Simulation summary

crystal	space group	system	theory	remark	substitution energy [eV]
ZrRuP	No. 157	P-site Sb (next to 3 Ru and 6 Zr), 1 in every 9 substituted	PET-OMat-S (machine-learned potential)	-	2.29
orthorhombic Cu3AsS4	-	S-site Br (site 2 of 3), 1 in every 16 substituted	HSE06	doubtful: it includes the strain energy of another functional's geometry	0.90
MgTe	F-43m	Bi substituting for Mg, 1 in 16	r²SCAN	-	3.65
eulytite-type Bi4Ge3O12	-	Bi-site Si, 1 in every 8 substituted	PBEsol	-	-0.55
BaCaMg	No. 12	Ca-site Na, 1 in every 12 substituted	r2SCAN+D3(BJ)+SOC	doubtful: it includes the strain energy of another functional's geometry	0.11
Li3NbO4	No. 217	Nb-site Zn, 1 in every 4 substituted	PBEsol	-	10.82
NiZrGeAs	No. 129	Ni-site Al, 1 in every 8 substituted	r2SCAN+rVV10	-	-0.10
YSc2InN4	No. 47	In-site Ga, 1 in every 4 substituted	optB88-vdW	-	-0.45
A15 Nb3Ge	Pm-3n	Ta substituting for Ge, 1 in 8	optB88-vdW	doubtful: it includes the strain energy of another functional's geometry	0.07
MgSeO4	No. 62	O-site P (site 3 of 3), 1 in every 32 substituted	HSE06	-	4.99
Sr2Co2O5	No. 8	Co-site Rh (site 1 of 2), 1 in every 8 substituted	vdW-DF2	doubtful: it includes the strain energy of another functional's geometry	0.94
rock salt SnSe	No. 225	Sn-site Te, 1 in every 16 substituted	PBEsol	doubtful	1.33